Simulation summary

| Crystal | System | Theory | Remark | Onset of the O K-edge absorption (where the cross-section reaches 0.25 Mb) [eV] | Centroid of the O K-edge absorption (over 528 to 548 eV) [eV] | Peak energy of the O K-edge absorption (the only peak) [eV] |
|---|---|---|---|---|---|---|
| amorphous InGaZnO4 (cooled at 3 K/ps) | mean spectrum of 32 random O atoms, defect-free, 1 eV broadening, energy scale calibrated to ZnO's measured peak | r2SCAN with half a core hole | such values missed their lab check; a learned potential made the glass | 532.05 | 538.83 | 538.5 |